Computed values

We ran SevenNet-l3i5 (machine-learned potential) on HfZr2Ga2 (space group P4/mbm) and found that its elastic constant C44 is 34.65 GPa, its Poisson's ratio (Hill average) is 0.380, its longitudinal speed of sound in a polycrystal is 4.454 km/s, its transverse speed of sound in a polycrystal is 1.960 km/s and its elastic Debye temperature is 242.9 K.